Computed values

LDA gives MnO4 (P2/m) (NSP calculation) a density of states within about 0.4 eV of the Fermi level of 0.676 states/eV per atom. r2SCAN+rVV10 gives ordered NbSnS3.5Se0.5 (P3m1) a density of states within about 0.4 eV of the Fermi level of 0.325 states/eV per atom, a shear modulus (Hill average) of 26.29 GPa, a Young's modulus (Hill average) of 64.76 GPa, an elastic constant C11 of 147.0 GPa, an elastic constant C12 of 37.04 GPa and an elastic constant C13 of 11.49 GPa. r2SCAN+rVV10 predicts that MnIrPt6 (I4/mmm) (under biaxial strain of +2.4% in the (001) plane, other dimensions fixed) has a density of states within about 0.4 eV of the Fermi level of 1.039 states/eV per atom and a largest spin moment on one atom of 4.337 μB. HSEsol gives TiNiAl6 (C2) (uniaxially strained by -1.6% along [100]) a density of states within about 0.4 eV of the Fermi level of 0.283 states/eV per atom, an energy relative to the unstrained cell of 1.930 meV/atom and a uniaxial stress, positive in tension of -2.770 GPa.